Calculated properties

Mg5HgS2Se2Te2 in P1; PBEsol; Debye temperature from elastic wave velocities 210.6 K
FeNi5 in P-6m2; LDA; ΔH_f 0.01 eV per atom
ordered Ba0.5Sr0.5Te in R3m, no. 160; PBEsol+D3(BJ); calculated lowest direct band-gap energy E_dir 2.157 eV
orthorhombic tridymite (silica) in C222_1, no. 20, -3% [001] uniaxial strain; HSE06; maximum distance from O to its first-shell neighbors 1.612 Å